Calculated properties

WC run on C2FNO (P-1) (remark: doubtful: it includes the strain energy of another functional's geometry) finished: formation energy from the elements = -0.41 eV/atom
MACE-MPA-0+D3(BJ) (machine-learned potential) run on Ba2Bi2O5 (P2_1/c) finished: cell volume per atom = 19.2 A^3/atom
DFT-r2SCAN run on Ga4N3As (P3m1), (10-10) plane strained biaxially by +3%, remaining dimensions unchanged finished: average distance from each atom to its closest neighbor = 2.040 Å, minimum first-shell distance around Ga = 1.975 Å, maximum distance from Ga to its first-shell neighbors = 2.071 Å
r2SCAN+D3(BJ) run on In2Te2BrI (Cm) (remark: without LO-TO splitting) finished: maximum zone-center phonon frequency (no LO-TO splitting) = 233 1/cm
SevenNet-l3i5 (machine-learned potential) run on Au3Sn4 (C2/m) (remark: without LO-TO splitting) finished: maximum zone-center phonon frequency (no LO-TO splitting) = 122 1/cm
r2SCAN+D3(BJ)-ATM run on ordered Na0.75Li1.25S (Pm) finished: cell volume per atom = 17.4 A^3/atom
DFT-HSE06 run on Cu2AlGaI8 (C2) finished: calculated VBM–CBM gap = 3.23 eV
PET-OMAD-S (machine-learned potential) run on Ca3AgAl3Sn2 (P-62m) finished: Hill shear modulus = 35.27 GPa, VRH Young's modulus = 86.71 GPa, second-order elastic constant C11 = 91.66 GPa, second-order elastic constant C12 = 33.25 GPa, second-order elastic constant C13 = 33.26 GPa, second-order elastic constant C33 = 97.64 GPa